Computed values

We ran PBE0-D3(BJ)//ωB97X-D3(BJ) on the gas-phase dissociative electron attachment e⁻ + MnCp(CO)(OH2) → MnCp(CO)⁻ + H2O (remark: not checked against measurements; a ground state's spin is unsure) and found that its thermochemical threshold at 0 K is -0.36 eV.

We ran r2SCAN+rVV10 on the reaction O-H* + GeMe4 → O-GeMe3* + CH4 (first ligand exchange) on α-Al2O3(0001) bearing 15.3 bridging OH per nm² (hydroxylated) (1.37 nm² supercell) (remark: not checked against measurements) and found that its pre-reaction adsorption energy (negative = energetically favorable) is -0.46 eV, its E(separated products) − E(separated reactants) is 0.71 eV, its ΔE_rxn (separated reactants → separated products, best site found) is -0.72 eV, its relative energy of the adsorbed product state before desorption (separated reactants = 0) is 0.48 eV and its ΔE for desorption of the volatile product is 0.23 eV.

We ran transition-state theory on rev-vdW-DF2 on r2SCAN+rVV10 geometries on one NO molecule in SiO2 (amorphous, ordinary density, from bond switching) (remark: not checked against measurements; the glass is a bond-switching model; the search can miss sites where the gas takes an electron or reacts; uncertain by an order of magnitude or more; a real film may be far more permeable; in some cells one of the path's saddles is unconfirmed, so the barrier may be too low) and found that its log10 of the permeability coefficient in mol/(m·s·Pa) at infinite dilution and 25 °C, median over 5 simulation cells is -25.4, its log10 of the permeability coefficient in mol/(m·s·Pa) at infinite dilution and 200 °C, median over 5 simulation cells is -21.8, its log10 of the permeability coefficient in mol/(m·s·Pa) at infinite dilution and 400 °C, median over 5 simulation cells is -19.8 and its log10 of the permeability coefficient in mol/(m·s·Pa) at infinite dilution and 900 °C, median over 5 simulation cells is -17.8.

We ran HSE on Ga-site In complexed with Ga-site Ca in beta-Ga2O3 (charge 0, spin 1/2, on the Ga site with 6 O at a mean 2.00 Å and the Ga site with 6 O at a mean 2.00 Å, about C1 symmetry, nucleus: Ga with 6 O at 1.94 to 2.08 Å, 4.39 Å from the atom with the most spin) (remark: the isotropic part lacks core polarization) and found that its ⁶⁹Ga isotropic hyperfine coupling is -8.92 MHz and its ⁶⁹Ga anisotropic hyperfine parameter b (A∥ = a + 2b) is 0.74 MHz.

When the intermediate in the aqueous cleavage of the Si-H bond of SiH(SiH3)(OH)-H (a cluster model of silicon) by HF2⁻ (3 further explicit waters, etchant at 1 mol/L, associative path; at this point: adduct) is calculated with B3LYP-D4/C-PCM, the Si–H distance to the leaving group is 1.486 Å, the Si–F bond distance (new bond) is 1.866 Å and the bond angle between the newly attached and departing groups is 88 deg.

When substitutional Ge on the Al site at a pure-edge threading dislocation (b = a) in AlN (P6_3mc) (Burgers vector 1/3⟨11-20⟩, line along [0001], glide plane (1-100), core structure: 4 ring, one defect per 10.0 Å of line) is calculated with HSE06 on r2SCAN geometries (remark: not checked against measurements), the most stable charge state at the dislocation core with the Fermi level at mid-gap is -1 e, the most stable charge state in the bulk with the Fermi level at mid-gap is 1 e, the ε(+1/0) − E_VBM,bulk at the core is 2.55 eV, the ε(0/-1) − E_VBM,bulk at the core is 2.56 eV and the Fermi level above the bulk VBM at which the defect in the bulk changes between charge states +1 and -1 is 4.76 eV.

When a substitutional Cr dopant in diamond (C) (charge state -1, 1 unpaired electron, free-carrier scattering neglected) is calculated with HSE06 (partly with r2SCAN force constants) + T-matrix and Boltzmann transport (remark: the same calculation in r2SCAN missed its lab check on dopants that give free carriers; leaves out scattering by the defect's spin or reorientation; rough, as it's largely extrapolated to long waves; rough, as its electronic state depends on the k-points), the phononic thermal conductivity at 300 K with 1 × 10²¹ defects per cubic centimetre is 206 W/m-K.

We ran rev-vdW-DF2 on SiClI3* → SiI3* + Cl* on the Mo/Si-terminated (110) surface of tetragonal MoSi2 (remark: this method missed its lab check) and found that its Ea from the adsorbed reactant is 0.53 eV and its apparent activation energy relative to the gas-phase reactant is -2.62 eV.